{"compound": "Pt", "space_group": "Fm-3m", "system": "isolated 1.13 nm thick (111) slab, 5 atomic planes, ordered array of 7.5 H adatoms per nm² on the upper surface", "method": "r2SCAN on rescaled PBEsol geometries", "remark": "not checked against measurements", "energy of adsorption per hydrogen atom from 1/2 H2, negative when bound, neglecting zero-point vibrations [eV]": -0.51}